Formula; Case; Method; Lowest principal value of the elastic dipole (positive if it expands the crystal) (charge +1, Fermi level at the valence band top) [eV]; Middle principal value of the elastic dipole (positive if it expands the crystal) (charge +1, Fermi level at the valence band top) [eV]; Highest principal value of the elastic dipole (positive if it expands the crystal) (charge +1, Fermi level at the valence band top) [eV]
c-Si; nitrogen in an interstitial position complexed with a carbon substitutional, charge-state-specific ground-state geometry; HSE06; -23.2; -10.5; -0.5